Relaxed structures from a DFT study of these cases:
- MoCl5 adsorbed on a full inhibitor layer of FC6H4NH2 (bound by FC6H4NH2 → C6H5NF* + ½ H2; 2.7 per nm²) on bare W(110)
- the reaction [C6H5FN]* + MoCl5 → Cl* + [C6H5FN]MoCl4* at a full inhibitor layer of FC6H4NH2 (bound by FC6H4NH2 → C6H5NF* + ½ H2; 2.7 per nm²) on bare W(110)
- the reaction MoCl5 → MoCl5* (between the inhibitors) at a full inhibitor layer of FC6H4NH2 (bound by FC6H4NH2 → C6H5NF* + ½ H2; 2.7 per nm²) on bare W(110)
- MoCl5 adsorbed on a full inhibitor layer of FC6H4NH2 (bound by FC6H4NH2 → C6H5NF* + ½ H2; 2.7 per nm²), less one molecule per cell, on bare W(110)
- the reaction MoCl5 → MoCl4* + Cl* at a full inhibitor layer of FC6H4NH2 (bound by FC6H4NH2 → C6H5NF* + ½ H2; 2.7 per nm²), less one molecule per cell, on bare W(110)

They can include metastable forms and reference structures, such as a clean host or a free molecule. Learned potentials proposed many of the starting structures, and made any amorphous part.

A slab (C24Cl5F4H20MoN4W84, net moment 1.9 μB), relaxed in r2SCAN+rVV10 with the first 42 atoms held:
142
Lattice="12.9382 0 0 -5.9863 11.47 0 0 0 27.5" pbc="T T F"
W 3.862 0.273 6
W 11.586 0.819 6
W 6.373 1.365 6
W 1.159 1.912 6
W 8.883 2.458 6
W 3.669 3.004 6
W -1.545 3.55 6
W 6.179 4.096 6
W 0.965 4.643 6
W 8.69 5.189 6
W 3.476 5.735 6
W -1.738 6.281 6
W 5.986 6.827 6
W 0.772 7.374 6
W 8.497 7.92 6
W 3.283 8.466 6
W -1.931 9.012 6
W 5.793 9.558 6
W 0.579 10.104 6
W -4.635 10.651 6
W 3.09 11.197 6
W 0 0 8.235
W 7.724 0.546 8.235
W 2.51 1.092 8.235
W 10.235 1.639 8.235
W 5.021 2.185 8.235
W -0.193 2.731 8.235
W 7.531 3.277 8.235
W 2.317 3.823 8.235
W 10.042 4.37 8.235
W 4.828 4.916 8.235
W -0.386 5.462 8.235
W 7.338 6.008 8.235
W 2.124 6.554 8.235
W -3.09 7.101 8.235
W 4.635 7.647 8.235
W -0.579 8.193 8.235
W 7.145 8.739 8.235
W 1.931 9.285 8.235
W -3.283 9.832 8.235
W 4.441 10.378 8.235
W -0.772 10.924 8.235
W 0.934 4.637 10.44
W 0.79 7.388 10.433
W 3.298 8.467 10.429
W -4.635 10.644 10.449
W 3.844 0.284 10.451
W 11.591 0.804 10.472
W 6.381 1.359 10.497
W 1.144 1.908 10.484
W 8.862 2.46 10.489
W 3.657 3.005 10.468
W -1.567 3.517 10.463
W 6.162 4.088 10.468
W 8.675 5.192 10.489
W 3.474 5.736 10.471
W -1.741 6.272 10.489
W 6.01 6.812 10.466
W 8.528 7.908 10.465
W -1.931 9.023 10.472
W 5.811 9.556 10.461
W 0.606 10.112 10.499
W 3.088 11.206 10.496
W 2.527 1.114 12.646
W 2.22 3.866 12.642
W 4.766 4.901 12.64
W -0.441 5.409 12.564
W 7.324 6.043 12.619
W 2.115 6.553 12.596
W 10.194 1.603 12.66
W 4.978 2.192 12.657
W -0.281 2.778 12.689
W 7.444 3.281 12.718
W 9.993 4.429 12.744
W -3.02 7.193 12.731
W 4.615 7.581 12.717
W -0.446 8.179 12.659
W 7.171 8.732 12.663
W 2.003 9.277 12.661
W -3.237 9.806 12.665
W 4.504 10.295 12.676
W -0.83 10.948 12.693
W -5.884 11.465 12.729
W 7.768 0.536 12.863
N 3.81 1.861 14.406
N 11.473 2.189 14.354
N 1.523 10.357 14.415
C 3.312 4.232 14.509
C 10.169 2.689 14.56
C 0.208 9.78 14.566
C 9.115 1.617 14.725
H 4.364 4.628 14.692
C 2.199 5.162 14.72
H 2.489 6.247 14.696
C 6.347 7.704 14.679
C -2.484 8.69 14.68
C -2.222 10.179 14.658
C 6.292 10.19 14.748
C 7.726 2.079 14.82
C 4.893 7.651 14.839
C -1.294 7.83 14.795
C 4.195 8.915 14.794
C 7.035 8.962 14.841
C 4.851 10.197 14.837
C -0.861 10.722 14.825
N 6.949 11.411 14.815
H 11.776 1.395 14.942
C 9.934 4.089 14.902
C 8.534 4.443 14.926
C 0.017 8.383 14.877
C 3.07 2.883 15.013
C 7.493 3.483 14.977
H 3.978 1.102 15.056
H 6.84 6.809 15.067
H 3.204 8.858 15.222
H -2.976 10.712 15.24
H 8.286 5.423 15.321
H -1.465 6.867 15.257
H 0.828 7.808 15.295
H 2.046 10.428 15.297
H 7.018 1.458 15.359
H 7.97 8.979 15.369
H -5.135 11.35 15.36
H 9.37 0.859 15.461
H 4.405 10.963 15.457
H 5.337 0.007 15.582
F 6.356 3.857 15.628
H -2.325 4.596 15.58
C 1.265 4.825 15.742
F 4.441 6.751 15.784
F -3.324 8.345 15.772
C 2.154 2.646 16.026
F 0.304 5.735 16.013
C 1.265 3.65 16.435
H 2.068 1.658 16.469
H 0.522 3.458 17.199
Cl 10.983 1.819 17.483
Cl 2.816 10.847 17.624
Cl 5.571 9.057 17.809
Mo 5.12 11.198 18.439
Cl 0.494 0.094 18.656
Cl 4.537 11.275 20.579

A slab (C24Cl5F4H20MoN4W84, net moment 1.9 μB), relaxed in r2SCAN+rVV10 with the first 42 atoms held:
142
Lattice="12.9382 0 0 -5.9863 11.47 0 0 0 27.5" pbc="T T F"
W 3.862 0.273 6
W 11.586 0.819 6
W 6.373 1.365 6
W 1.159 1.912 6
W 8.883 2.458 6
W 3.669 3.004 6
W -1.545 3.55 6
W 6.179 4.096 6
W 0.965 4.643 6
W 8.69 5.189 6
W 3.476 5.735 6
W -1.738 6.281 6
W 5.986 6.827 6
W 0.772 7.374 6
W 8.497 7.92 6
W 3.283 8.466 6
W -1.931 9.012 6
W 5.793 9.558 6
W 0.579 10.104 6
W -4.635 10.651 6
W 3.09 11.197 6
W 0 0 8.235
W 7.724 0.546 8.235
W 2.51 1.092 8.235
W 10.235 1.639 8.235
W 5.021 2.185 8.235
W -0.193 2.731 8.235
W 7.531 3.277 8.235
W 2.317 3.823 8.235
W 10.042 4.37 8.235
W 4.828 4.916 8.235
W -0.386 5.462 8.235
W 7.338 6.008 8.235
W 2.124 6.554 8.235
W -3.09 7.101 8.235
W 4.635 7.647 8.235
W -0.579 8.193 8.235
W 7.145 8.739 8.235
W 1.931 9.285 8.235
W -3.283 9.832 8.235
W 4.441 10.378 8.235
W -0.772 10.924 8.235
W 0.934 4.637 10.44
W 0.79 7.387 10.432
W 3.299 8.467 10.428
W -4.636 10.644 10.45
W 3.844 0.284 10.451
W 11.591 0.804 10.473
W 6.382 1.359 10.496
W 1.144 1.908 10.484
W 8.863 2.461 10.489
W 3.657 3.005 10.468
W -1.567 3.517 10.464
W 6.163 4.088 10.468
W 8.675 5.192 10.489
W 3.475 5.736 10.471
W -1.741 6.271 10.49
W 6.01 6.813 10.467
W 8.527 7.908 10.466
W -1.932 9.023 10.471
W 5.811 9.556 10.463
W 0.606 10.112 10.497
W 3.089 11.206 10.496
W 2.527 1.115 12.646
W 2.218 3.866 12.64
W 4.766 4.903 12.638
W -0.441 5.408 12.564
W 7.325 6.042 12.619
W 2.116 6.554 12.596
W 10.196 1.603 12.665
W 4.977 2.193 12.657
W -0.282 2.777 12.693
W 7.445 3.28 12.72
W 9.992 4.428 12.745
W -3.019 7.194 12.734
W 4.615 7.583 12.719
W -0.448 8.18 12.659
W 7.168 8.73 12.669
W 2.008 9.271 12.655
W -3.24 9.806 12.664
W 4.504 10.298 12.68
W -0.833 10.949 12.691
W -5.887 11.465 12.726
W 7.764 0.536 12.851
N 3.814 1.866 14.408
N 11.473 2.192 14.368
N 1.511 10.352 14.387
C 3.312 4.235 14.505
C 0.197 9.776 14.547
C 10.167 2.689 14.57
C 9.118 1.616 14.726
H 4.362 4.637 14.69
C 2.194 5.163 14.71
H 2.485 6.248 14.69
C 6.336 7.706 14.693
C -2.493 8.693 14.68
C -2.229 10.181 14.656
C 7.725 2.067 14.82
C 4.882 7.657 14.843
C -1.305 7.831 14.791
C 4.189 8.926 14.795
C 4.851 10.205 14.847
C 6.292 10.193 14.762
C -0.867 10.722 14.821
N 6.955 11.41 14.819
C 9.922 4.092 14.899
C 8.514 4.436 14.899
C 0.007 8.381 14.871
C 7.028 8.961 14.853
H 11.771 1.393 14.951
C 3.075 2.888 15.015
C 7.481 3.467 14.975
H 3.992 1.109 15.057
H 6.826 6.809 15.079
H 3.197 8.875 15.222
H -2.98 10.715 15.241
H 8.258 5.417 15.288
H -1.477 6.868 15.255
H 0.818 7.81 15.295
H 2.022 10.446 15.279
H -5.099 11.325 15.309
H 7.022 1.437 15.355
H 7.971 8.972 15.366
H 9.372 0.851 15.453
H 4.411 10.965 15.477
F 6.347 3.837 15.632
H -2.353 4.604 15.589
H -0.647 11.464 15.588
C 1.26 4.827 15.734
F 4.423 6.761 15.789
F -3.328 8.353 15.78
C 2.162 2.655 16.03
F 0.296 5.734 16
C 1.266 3.656 16.433
H 2.082 1.663 16.465
H 0.523 3.471 17.198
Cl 2.49 10.848 17.403
Cl 10.961 1.589 17.583
Cl 5.253 9.088 17.96
Mo 4.594 11.113 18.735
Cl 6.595 11.398 19.872
Cl 3.323 11.174 20.573

A slab (C24Cl5F4H20MoN4W84, net moment 0.8 μB), relaxed in r2SCAN+rVV10 with the first 42 atoms held:
142
Lattice="12.9382 0 0 -5.9863 11.47 0 0 0 27.5" pbc="T T F"
W 3.862 0.273 6
W 11.586 0.819 6
W 6.373 1.365 6
W 1.159 1.912 6
W 8.883 2.458 6
W 3.669 3.004 6
W -1.545 3.55 6
W 6.179 4.096 6
W 0.965 4.643 6
W 8.69 5.189 6
W 3.476 5.735 6
W -1.738 6.281 6
W 5.986 6.827 6
W 0.772 7.374 6
W 8.497 7.92 6
W 3.283 8.466 6
W -1.931 9.012 6
W 5.793 9.558 6
W 0.579 10.104 6
W -4.635 10.651 6
W 3.09 11.197 6
W 0 0 8.235
W 7.724 0.546 8.235
W 2.51 1.092 8.235
W 10.235 1.639 8.235
W 5.021 2.185 8.235
W -0.193 2.731 8.235
W 7.531 3.277 8.235
W 2.317 3.823 8.235
W 10.042 4.37 8.235
W 4.828 4.916 8.235
W -0.386 5.462 8.235
W 7.338 6.008 8.235
W 2.124 6.554 8.235
W -3.09 7.101 8.235
W 4.635 7.647 8.235
W -0.579 8.193 8.235
W 7.145 8.739 8.235
W 1.931 9.285 8.235
W -3.283 9.832 8.235
W 4.441 10.378 8.235
W -0.772 10.924 8.235
W -1.542 3.519 10.433
W 0.96 4.652 10.446
W 8.657 5.19 10.431
W 6.005 6.832 10.442
W 3.867 0.269 10.505
W 11.587 0.801 10.478
W 6.383 1.372 10.509
W 1.163 1.908 10.477
W 8.873 2.46 10.498
W 3.667 2.992 10.48
W 6.17 4.084 10.45
W 3.468 5.723 10.458
W -1.746 6.273 10.455
W 0.775 7.379 10.468
W 8.504 7.939 10.478
W 3.288 8.492 10.482
W -1.921 9.012 10.458
W 5.791 9.547 10.482
W 0.598 10.124 10.487
W -4.633 10.648 10.509
W 3.105 11.214 10.49
W -0.223 2.785 12.566
W 10.092 4.443 12.557
W 4.768 4.887 12.636
W -0.413 5.489 12.64
W 7.319 6.009 12.556
W 2.043 6.549 12.639
W -3.066 7.115 12.647
W 4.696 7.583 12.581
W -0.598 8.176 12.59
W -5.923 11.408 12.645
W 7.718 0.528 12.717
W 2.502 1.119 12.731
W 10.216 1.649 12.716
W 4.963 2.293 12.674
W 2.242 3.894 12.672
W 2 9.275 12.688
W -3.245 9.774 12.728
W -0.708 10.865 12.665
W 7.483 3.285 12.771
W 7.142 8.736 12.792
W 4.437 10.384 12.774
N 11.564 2.26 14.342
N 6.376 0.161 14.444
N 1.184 0.557 14.424
N 3.806 1.734 14.425
H 1.558 3.283 14.431
H -2.529 10.414 14.385
C 9.568 5.417 14.482
H 6.213 1.155 14.634
C 10.469 3.116 14.6
C -2.21 4.548 14.633
C 8.243 4.761 14.553
Cl 4.603 6.114 14.823
Cl 1.988 7.946 14.801
H 4.153 0.917 14.925
H 0.829 1.39 14.887
C 9.166 2.527 14.871
H -3.319 6.441 14.898
Mo 4.413 8.592 14.886
H 11.657 1.493 15.006
C 8.019 3.408 14.975
F 7.305 5.689 15.019
H -1.27 4.913 15.065
C -3.441 10.118 15.102
C 2.394 3.6 15.152
Cl 6.83 8.565 15.202
H -0.568 9.27 15.246
Cl 4.553 10.95 15.252
H 9.133 1.57 15.379
C 3.45 2.71 15.392
C -4.357 11.138 15.427
H 7.232 3.226 15.698
C 0.55 11.015 15.73
H 1.18 5.207 15.94
H -2.383 8.395 15.873
C -0.024 9.786 16.032
C 2.013 4.537 16.116
C -3.087 9.188 16.089
H 7.618 1.21 16.564
C 4.15 2.81 16.597
C -4.863 11.227 16.722
C 7.204 0.228 16.753
H 4.975 2.13 16.792
H 0.408 0.538 16.963
C 2.722 4.601 17.297
Cl 4.173 8.299 17.278
C 0.102 9.216 17.291
C -3.628 9.291 17.352
H -0.337 8.254 17.525
C 3.79 3.751 17.552
C -4.495 10.313 17.7
C 1.356 11.147 18.017
F 2.359 5.488 18.231
F -3.281 8.378 18.279
C 0.803 9.902 18.263
H 4.32 3.831 18.492
H -4.889 10.37 18.706
H 7.874 0.195 18.804
F 0.935 9.36 19.481

A slab (C24Cl5F4H20MoN4W84, net moment 0.3 μB), relaxed in r2SCAN+rVV10 with the first 42 atoms held:
142
Lattice="12.9382 0 0 -5.9863 11.47 0 0 0 27.5" pbc="T T F"
W 3.862 0.273 6
W 11.586 0.819 6
W 6.373 1.365 6
W 1.159 1.912 6
W 8.883 2.458 6
W 3.669 3.004 6
W -1.545 3.55 6
W 6.179 4.096 6
W 0.965 4.643 6
W 8.69 5.189 6
W 3.476 5.735 6
W -1.738 6.281 6
W 5.986 6.827 6
W 0.772 7.374 6
W 8.497 7.92 6
W 3.283 8.466 6
W -1.931 9.012 6
W 5.793 9.558 6
W 0.579 10.104 6
W -4.635 10.651 6
W 3.09 11.197 6
W 0 0 8.235
W 7.724 0.546 8.235
W 2.51 1.092 8.235
W 10.235 1.639 8.235
W 5.021 2.185 8.235
W -0.193 2.731 8.235
W 7.531 3.277 8.235
W 2.317 3.823 8.235
W 10.042 4.37 8.235
W 4.828 4.916 8.235
W -0.386 5.462 8.235
W 7.338 6.008 8.235
W 2.124 6.554 8.235
W -3.09 7.101 8.235
W 4.635 7.647 8.235
W -0.579 8.193 8.235
W 7.145 8.739 8.235
W 1.931 9.285 8.235
W -3.283 9.832 8.235
W 4.441 10.378 8.235
W -0.772 10.924 8.235
W 0.761 7.383 10.448
W -1.903 9.014 10.428
W 3.857 0.284 10.484
W 11.592 0.811 10.454
W 6.379 1.372 10.538
W 1.148 1.904 10.462
W 8.878 2.449 10.497
W 3.661 3.002 10.503
W -1.555 3.539 10.467
W 6.163 4.079 10.472
W 0.959 4.657 10.461
W 8.657 5.165 10.468
W 3.495 5.754 10.457
W -1.75 6.257 10.474
W 6.01 6.817 10.458
W 8.509 7.93 10.459
W 3.27 8.47 10.468
W 5.806 9.552 10.472
W 0.599 10.124 10.471
W -4.638 10.661 10.475
W 3.103 11.209 10.506
W -0.206 2.831 12.615
W 2.252 3.822 12.563
W 7.368 6.014 12.558
W -3.071 7.099 12.579
W 4.73 7.618 12.596
W -0.56 8.207 12.574
W -3.24 9.798 12.588
W -0.756 10.858 12.645
W 6.937 11.41 12.606
W 10.239 1.603 12.711
W 4.909 2.255 12.711
W 10.025 4.395 12.717
W -0.394 5.467 12.699
W 2.11 6.591 12.661
W 1.984 9.239 12.65
W 4.457 10.391 12.65
W 7.647 0.577 12.779
W 2.461 1.079 12.789
W 7.474 3.261 12.807
W 4.79 4.927 12.762
W 7.202 8.755 12.785
N 1.132 0.383 14.409
N 11.744 2.229 14.392
H -2.891 10.064 14.405
N 3.765 1.569 14.485
N 0.112 11.223 14.526
C 10.444 2.684 14.694
H 4.112 0.654 14.762
C 8.086 1.958 14.821
C 8.69 4.378 14.821
Mo 3.516 7.114 14.774
H -1.052 8.802 14.77
C -3.981 9.612 14.753
Cl 3.172 9.704 14.798
H 5.94 0.684 14.898
H 11.938 1.366 14.897
C 9.499 1.602 14.862
H 1.645 3.224 14.923
C 10.127 4.099 14.871
Cl 1.043 6.006 14.881
Cl 5.911 7.962 14.888
H 0.888 1.18 14.995
C 7.703 3.345 14.974
Cl 4.545 5.004 15.182
H 8.367 5.352 15.186
C -4.786 10.702 15.212
H -3.171 7.669 15.344
H 9.803 0.739 15.447
H 7.44 1.338 15.414
H -2.177 4.708 15.506
C -3.831 8.49 15.618
C -0.428 9.081 15.627
C 0.185 10.335 15.644
C 3.352 2.172 15.715
C 2.238 2.998 15.817
F 6.737 3.564 15.921
C -5.447 10.622 16.441
H -0.91 7.282 16.719
C -0.413 8.243 16.735
H 4.93 1.223 16.833
C 8.434 8.452 16.81
C 0.807 10.735 16.836
H 6.872 11.451 16.771
H 7.277 0.233 16.906
C 4.064 1.876 16.881
C 1.846 3.539 17.035
H 0.993 4.2 17.111
Cl 3.337 7.429 17.163
C 7.625 9.503 17.244
F 8.556 7.366 17.593
C 0.228 8.668 17.879
C 0.834 9.912 17.949
C 3.688 2.402 18.106
C 2.581 3.231 18.163
H 7.117 9.425 18.196
H 1.331 10.214 18.861
H 4.241 2.178 19.009
F 0.246 7.871 18.954
F 2.205 3.738 19.348

A slab (C24Cl5F4H20MoN4W84, net moment 2 μB), relaxed in r2SCAN+rVV10 with the first 42 atoms held:
142
Lattice="12.9382 0 0 -5.9863 11.47 0 0 0 27.5" pbc="T T F"
W 3.862 0.273 6
W 11.586 0.819 6
W 6.373 1.365 6
W 1.159 1.912 6
W 8.883 2.458 6
W 3.669 3.004 6
W -1.545 3.55 6
W 6.179 4.096 6
W 0.965 4.643 6
W 8.69 5.189 6
W 3.476 5.735 6
W -1.738 6.281 6
W 5.986 6.827 6
W 0.772 7.374 6
W 8.497 7.92 6
W 3.283 8.466 6
W -1.931 9.012 6
W 5.793 9.558 6
W 0.579 10.104 6
W -4.635 10.651 6
W 3.09 11.197 6
W 0 0 8.235
W 7.724 0.546 8.235
W 2.51 1.092 8.235
W 10.235 1.639 8.235
W 5.021 2.185 8.235
W -0.193 2.731 8.235
W 7.531 3.277 8.235
W 2.317 3.823 8.235
W 10.042 4.37 8.235
W 4.828 4.916 8.235
W -0.386 5.462 8.235
W 7.338 6.008 8.235
W 2.124 6.554 8.235
W -3.09 7.101 8.235
W 4.635 7.647 8.235
W -0.579 8.193 8.235
W 7.145 8.739 8.235
W 1.931 9.285 8.235
W -3.283 9.832 8.235
W 4.441 10.378 8.235
W -0.772 10.924 8.235
W 3.853 0.281 10.434
W 6.167 4.07 10.438
W 3.463 5.738 10.449
W 0.78 7.39 10.43
W 3.29 8.474 10.435
W 11.592 0.805 10.472
W 6.371 1.352 10.507
W 1.159 1.929 10.485
W 8.871 2.458 10.485
W 3.65 3.003 10.484
W -1.563 3.523 10.463
W 0.943 4.629 10.48
W 8.687 5.19 10.499
W -1.739 6.276 10.495
W 6.022 6.815 10.456
W 8.52 7.904 10.473
W -1.94 9.028 10.486
W 5.792 9.53 10.45
W 0.597 10.118 10.517
W -4.652 10.639 10.452
W 3.084 11.207 10.509
W 4.784 4.906 12.538
W 2.477 1.077 12.574
W 7.448 3.273 12.64
W -0.427 5.411 12.591
W 7.334 6.017 12.626
W 2.114 6.543 12.58
W 6.966 11.395 12.565
W 10.201 1.577 12.683
W -0.286 2.749 12.742
W 10.042 4.437 12.741
W -3.032 7.175 12.741
W 4.612 7.582 12.701
W -0.448 8.179 12.657
W 7.158 8.713 12.679
W 1.982 9.294 12.664
W -3.273 9.795 12.677
W 4.503 10.288 12.703
W -0.89 11.015 12.738
W 4.956 2.184 12.784
W 2.261 3.894 12.773
W 7.75 0.555 12.863
N 11.457 2.064 14.356
N 1.497 10.406 14.415
Cl 1.487 2.266 14.508
C 3.65 4.508 14.469
H 4.597 5.178 14.455
H 2.635 6.427 14.511
C 10.217 2.691 14.588
C 6.288 7.655 14.607
C 0.188 9.812 14.565
C -2.24 10.17 14.649
C 2.438 5.303 14.671
C -2.477 8.672 14.672
C 4.136 8.886 14.705
C 9.065 1.759 14.752
N 4.674 2.423 14.82
C 7.766 2.431 14.798
C 7.722 3.897 14.816
C 4.832 7.61 14.811
C -1.272 7.836 14.812
C 0.025 8.411 14.879
C 6.97 8.906 14.904
C 4.801 10.154 14.925
C -0.897 10.733 14.851
H 11.717 1.32 15.003
C 10.181 4.078 14.993
C 8.923 4.68 15.039
H 6.777 6.752 14.992
H 3.121 8.806 15.074
C 6.216 10.104 15.075
H -2.986 10.711 15.233
H -1.418 6.869 15.28
H 0.846 7.842 15.287
H 2.045 10.431 15.276
H 6.984 1.972 15.387
C 3.94 3.405 15.382
H 7.91 8.856 15.423
H -5.041 11.101 15.443
H 9.227 0.991 15.507
H 4.908 1.689 15.479
F 6.652 4.422 15.53
H -1.9 4.511 15.49
H 8.805 5.65 15.511
H 4.284 10.913 15.492
N 6.893 11.195 15.605
H -0.723 11.444 15.655
F -3.326 8.319 15.76
C 1.797 5.091 15.929
F 4.433 6.824 15.883
F 0.649 5.773 16.158
C 3.402 3.444 16.654
C 2.317 4.305 16.917
Cl 2.189 0.451 17.371
H 3.688 2.715 17.401
Mo 12.713 0.354 17.517
Cl 10.329 0.206 17.712
Cl -0.432 2.617 17.711
H 1.811 4.259 17.871
Cl 6.934 10.371 19.235

A slab (C18Cl5F3H15MoN3W84, net moment 0.7 μB), relaxed in r2SCAN+rVV10 with the first 42 atoms held:
129
Lattice="12.9382 0 0 -5.9863 11.47 0 0 0 25" pbc="T T F"
W 3.862 0.273 6
W 11.586 0.819 6
W 6.373 1.365 6
W 1.159 1.912 6
W 8.883 2.458 6
W 3.669 3.004 6
W -1.545 3.55 6
W 6.179 4.096 6
W 0.965 4.643 6
W 8.69 5.189 6
W 3.476 5.735 6
W -1.738 6.281 6
W 5.986 6.827 6
W 0.772 7.374 6
W 8.497 7.92 6
W 3.283 8.466 6
W -1.931 9.012 6
W 5.793 9.558 6
W 0.579 10.104 6
W -4.635 10.651 6
W 3.09 11.197 6
W 0 0 8.235
W 7.724 0.546 8.235
W 2.51 1.092 8.235
W 10.235 1.639 8.235
W 5.021 2.185 8.235
W -0.193 2.731 8.235
W 7.531 3.277 8.235
W 2.317 3.823 8.235
W 10.042 4.37 8.235
W 4.828 4.916 8.235
W -0.386 5.462 8.235
W 7.338 6.008 8.235
W 2.124 6.554 8.235
W -3.09 7.101 8.235
W 4.635 7.647 8.235
W -0.579 8.193 8.235
W 7.145 8.739 8.235
W 1.931 9.285 8.235
W -3.283 9.832 8.235
W 4.441 10.378 8.235
W -0.772 10.924 8.235
W 3.834 0.271 10.405
W 3.678 3.005 10.432
W 3.28 8.462 10.441
W -1.924 9.031 10.443
W -4.64 10.645 10.447
W 11.594 0.808 10.478
W 6.381 1.376 10.494
W 1.144 1.904 10.487
W 8.879 2.457 10.481
W -1.539 3.547 10.51
W 6.181 4.108 10.453
W 0.956 4.645 10.497
W 8.675 5.179 10.47
W 3.487 5.742 10.476
W -1.737 6.281 10.508
W 6.005 6.82 10.455
W 0.767 7.362 10.482
W 8.525 7.918 10.453
W 5.791 9.552 10.456
W 0.604 10.101 10.486
W 3.086 11.202 10.494
W 2.497 1.086 12.581
W 4.992 2.23 12.563
W 2.339 3.833 12.596
W 4.822 4.937 12.647
W 7.313 6.032 12.602
W -3.036 7.119 12.614
W 1.922 9.302 12.642
W -0.837 11.071 12.603
W 10.24 1.586 12.669
W 7.456 3.275 12.73
W 9.976 4.4 12.734
W 2.054 6.575 12.723
W 4.623 7.575 12.703
W -0.597 8.289 12.736
W 7.194 8.72 12.659
W -3.292 9.842 12.715
W 4.489 10.276 12.703
W 6.978 11.39 12.693
W 7.794 0.53 12.848
W -0.236 2.804 12.817
W -0.445 5.476 12.828
N 11.44 2.119 14.403
N 1.416 10.357 14.402
C 6.38 7.625 14.546
C 10.133 2.582 14.614
C 0.007 10.05 14.553
C -2.259 10.999 14.58
C 9.113 1.502 14.727
Cl 1.488 2.258 14.677
C -1.935 8.535 14.707
C 4.256 8.88 14.746
C -0.83 11.229 14.728
C 7.722 1.948 14.779
Cl 3.947 4.125 14.817
C 8.449 4.327 14.804
C 4.939 7.586 14.813
C 7.099 8.846 14.827
C -2.832 9.691 14.825
C 4.942 10.145 14.849
C 6.384 10.098 14.772
N 7.013 11.321 14.826
C 7.435 3.347 14.943
C 9.853 3.981 14.869
Mo 1.462 4.688 14.862
H 6.846 6.698 14.909
C -0.494 8.712 14.863
H 3.129 0.34 14.994
H 11.775 1.312 14.954
H 8.185 5.302 15.202
Cl 2.091 6.916 15.162
H -2.354 7.628 15.156
H 3.267 8.859 15.174
H -4.998 11.224 15.227
H 7.026 1.33 15.327
Cl -0.66 5.631 15.278
H 1.943 10.344 15.275
H 5.474 0.576 15.364
H 9.379 0.691 15.399
H 8.019 8.787 15.367
H 0.085 8.033 15.471
H 4.545 10.889 15.532
H 10.459 4.501 15.594
F 6.402 3.662 15.764
F 4.669 6.782 15.896
F -3.536 9.692 16.051
Cl 1.657 4.275 17.224

A slab (C18Cl5F3H15MoN3W84, net moment 0.3 μB), relaxed in r2SCAN+rVV10 with the first 42 atoms held:
129
Lattice="12.9382 0 0 -5.9863 11.47 0 0 0 25" pbc="T T F"
W 3.862 0.273 6
W 11.586 0.819 6
W 6.373 1.365 6
W 1.159 1.912 6
W 8.883 2.458 6
W 3.669 3.004 6
W -1.545 3.55 6
W 6.179 4.096 6
W 0.965 4.643 6
W 8.69 5.189 6
W 3.476 5.735 6
W -1.738 6.281 6
W 5.986 6.827 6
W 0.772 7.374 6
W 8.497 7.92 6
W 3.283 8.466 6
W -1.931 9.012 6
W 5.793 9.558 6
W 0.579 10.104 6
W -4.635 10.651 6
W 3.09 11.197 6
W 0 0 8.235
W 7.724 0.546 8.235
W 2.51 1.092 8.235
W 10.235 1.639 8.235
W 5.021 2.185 8.235
W -0.193 2.731 8.235
W 7.531 3.277 8.235
W 2.317 3.823 8.235
W 10.042 4.37 8.235
W 4.828 4.916 8.235
W -0.386 5.462 8.235
W 7.338 6.008 8.235
W 2.124 6.554 8.235
W -3.09 7.101 8.235
W 4.635 7.647 8.235
W -0.579 8.193 8.235
W 7.145 8.739 8.235
W 1.931 9.285 8.235
W -3.283 9.832 8.235
W 4.441 10.378 8.235
W -0.772 10.924 8.235
W 3.835 0.279 10.429
W 6.019 6.826 10.448
W 3.286 8.476 10.423
W -4.649 10.631 10.434
W 11.584 0.808 10.476
W 6.383 1.367 10.484
W 1.149 1.905 10.494
W 8.885 2.462 10.493
W 3.653 3.007 10.472
W -1.548 3.541 10.465
W 6.169 4.1 10.454
W 0.951 4.626 10.5
W 8.685 5.194 10.488
W 3.482 5.727 10.466
W -1.739 6.288 10.486
W 0.786 7.37 10.454
W 8.519 7.91 10.463
W -1.933 9.021 10.463
W 5.805 9.561 10.468
W 0.605 10.112 10.491
W 3.088 11.216 10.501
W 2.454 1.044 12.58
W 4.984 2.231 12.6
W 4.817 4.937 12.584
W 7.357 6.045 12.617
W 2.155 6.552 12.584
W -0.847 10.99 12.646
W 10.234 1.655 12.71
W 7.43 3.275 12.703
W 10.035 4.435 12.703
W -0.405 5.418 12.675
W -3.01 7.186 12.707
W 4.604 7.587 12.665
W -0.506 8.221 12.664
W 7.152 8.708 12.687
W 1.958 9.286 12.658
W -3.267 9.803 12.665
W 4.465 10.302 12.688
W -5.952 11.462 12.744
W 7.776 0.558 12.827
W -0.203 2.758 12.773
W 2.295 3.766 12.809
N 1.483 10.463 14.383
Cl 3.457 2.223 14.528
N 11.494 2.379 14.612
C 10.138 2.81 14.646
Cl 0.984 5.86 14.611
C 0.139 9.978 14.578
C 8.336 4.467 14.675
C 6.25 7.669 14.724
C 6.163 10.139 14.729
C -2.261 10.428 14.662
C 9.15 1.689 14.761
C 7.728 2.066 14.812
C 9.775 4.208 14.831
C 4.795 7.588 14.794
C -1.405 8.055 14.813
C 4.076 8.846 14.752
C -2.551 8.973 14.754
C -0.897 10.951 14.803
N 6.793 11.365 14.773
C 7.372 3.443 14.909
C -0.076 8.581 14.867
C 6.924 8.927 14.867
C 4.719 10.136 14.85
H 8.029 5.455 15.017
H 11.664 1.463 15.056
H 6.731 6.784 15.135
H 3.065 8.748 15.13
H 2.048 10.473 15.232
H -3.01 11.027 15.176
H 7.037 1.402 15.319
Mo 0.517 3.531 15.257
H -1.579 7.108 15.319
H 5.277 0.34 15.438
H 0.71 8.033 15.365
H 7.867 8.969 15.378
H -5.313 11.386 15.353
H 9.447 0.928 15.481
H 10.326 4.804 15.548
H 4.297 10.886 15.509
F 6.222 3.774 15.554
F 4.293 6.633 15.645
F -3.376 8.691 15.862
Cl 2.469 4.224 16.507
Cl 0.637 1.765 16.775
Cl -0.79 4.807 16.764
